| crystal | symmetry | case | theory | dNN(Gd–O) at q = 0 [Å] | gadolinium displacement from the lattice site in the 0 charge state [Å] |
|---|---|---|---|---|---|
| MgAl2O4 spinel | Fd-3m | Gd on Mg's site | DFT-r2SCAN | 2.06 | 0.24 |